| crystal | space group | system | method | remark | substitutional energy [eV] |
|---|---|---|---|---|---|
| CrSiTe3 | R-3 | aluminum dopant on a silicon site, substitution level 1/6 | PBE+D3(BJ) | - | 0.02 |
| Al2NP | R3m | germanium dopant on an aluminum site (4-fold site), substitution level 1/14 | PBE+D3(BJ) | - | 1.49 |
| ordered W0.5Mo0.5Se0.5Te1.5 | P-3m1 | chlorine dopant on a tellurium site (site 2 of 3), substitution level 1/18 | SevenNet-l3i5 (machine-learned potential) | doubtful: it includes the strain energy of another functional's geometry | -0.28 |
| Cs2AgBiCl6 double perovskite | Fm-3m | Ti substituting for Bi, 1 in 4 | SevenNet-l3i5 (machine-learned potential) | - | -2.41 |
| LiCa2Tl | Fm-3m | Mg substituting for Tl, 1 in 8 | PBEsol | - | 1.22 |
| NbMoCo6 intermetallic | P-6m2 | platinum dopant on a cobalt site (site 2 of 2), substitution level 1/18 | r²SCAN | doubtful: the cells may be in different spin or electronic states, so their differences needn't come from the stated change | -1.60 |
| GeSiO4 | C2221 | F substituting for O (site 2 of 2), 1 in 16 | PBE | - | 0.92 |
| dolomite-type MgCdC2O6 | R-3 | Li substituting for Mg, 1 in 4 | PBE | - | 3.28 |
| ordered MgZnSi0.5Ge0.5S4 | C2/m | aluminum dopant on a zinc site, substitution level 1/4 | r2SCAN+D3(BJ)-ATM | doubtful: it includes the strain energy of another functional's geometry | -1.63 |
| GaAlO3 (gallium aluminum oxide) | R3 | silicon dopant on an aluminum site (site 2 of 2), substitution level 1/8 | PBE | doubtful: it includes the strain energy of another functional's geometry | 3.02 |
| 2H-SiC | P6_3mc | phosphorus dopant on a silicon site, substitution level 1/18 | r²SCAN | doubtful: it includes the strain energy of another functional's geometry | 2.72 |
| BaAl5O9 (barium aluminum oxide) | P6_3/mmc | sulfur dopant on an oxygen site (site 1 of 3), substitution level 1/18 | PBEsol | doubtful: it includes the strain energy of another functional's geometry | 3.33 |
| ordered Ba1.5Sr0.5H3NSe6 | P-6 | phosphorus dopant on a selenium site (2-fold site), substitution level 1/12 | PET-OMat-S+D3(BJ) (machine-learned potential) | - | 0.72 |
| willemite-II Si3N4 | - | bismuth dopant on a silicon site, substitution level 1/12 | r²SCAN | doubtful | 7.32 |
| calcite-type MnCO3 | - | gallium dopant on a manganese site, substitution level 1/8 | r²SCAN | doubtful: it includes the strain energy of another functional's geometry | 2.78 |
| ZrCuSiAs | P4/nmm | germanium dopant on an arsenic site, substitution level 1/8 | r²SCAN | - | 0.65 |
| W2MoCrN4 (tungsten molybdenum chromium nitride) | Cm | carbon dopant on a nitrogen site (next to 3 Cr and 3 W), substitution level 1/12 | PBE+rVV10L | doubtful: it includes the strain energy of another functional's geometry | 0.38 |
| PtPdSi | F-43m | Ge substituting for Si, 1 in 8 | PBE | - | 0.81 |
| Sr2H2ClBr | P4mm | selenium dopant on a chlorine site, substitution level 1/4 | PBE+D3(BJ) | doubtful: it includes the strain energy of another functional's geometry | 2.99 |
| B27 TiSi | - | tin dopant on a silicon site, substitution level 1/16 | PBE | doubtful: it includes the strain energy of another functional's geometry | 2.20 |
| ordered AlP0.5As0.5 | P-4m2 | zinc dopant on an aluminum site (next to 4 P), substitution level 1/16 | PBE | - | 1.45 |
| ordered Cd0.25Zn0.75Se | P-43m | indium dopant on a cadmium site, substitution level 1/4 | r2SCAN+SOC | doubtful: it includes the strain energy of another functional's geometry | 1.37 |
| rutile GeO2 | P42/mnm | B substituting for Ge, 1 in 8 | PBE+D3 | doubtful: it includes the strain energy of another functional's geometry | 1.86 |
| SnPtS4 | P-3m1 | I substituting for S (next to 3 Pt), 1 in 16 | PBE+D3(BJ) | - | 0.91 |
| Ga2Al4PAs5 | P3m1 | germanium dopant on an arsenic site (site 5 of 5), substitution level 1/15 | LDA | - | 1.76 |
| ZrP2O7 | Pa-3 | N substituting for O (next to 2 P), 1 in 28 | PBE | - | 4.56 |
| α-Ge3N4 | - | silicon dopant on a germanium site (site 2 of 2), substitution level 1/12 | r²SCAN | doubtful: it includes the strain energy of another functional's geometry | -2.48 |
| ordered BaZr0.5Ti0.5O3 | Fm-3m | fluorine dopant on an oxygen site, substitution level 1/24 | SevenNet-0 (machine-learned potential) | - | -0.64 |
| Pb3ZrTi2O9 (lead zirconium titanium oxide) | P4mm | lithium dopant on a lead site (site 3 of 3), substitution level 1/6 | vdW-DF-cx | doubtful: it includes the strain energy of another functional's geometry | 0.51 |
| ordered Ga0.5Al0.5P | R3m | tellurium dopant on a phosphorus site (next to 3 Al and 1 Ga), biaxial ε∥ = +4.5% in (0001) ({111} in cubic indices), 1/14 substitution | PBEsol | - | 0.91 |
| monoclinic KO3Cl | P21/m | Se substituting for Cl, 1 in 8 | PBE | doubtful: it includes the strain energy of another functional's geometry | -1.35 |
| SnC | P63mc | B substituting for C (site 2 of 3), 1 in 24 | revPBE | doubtful: it includes the strain energy of another functional's geometry | 0.28 |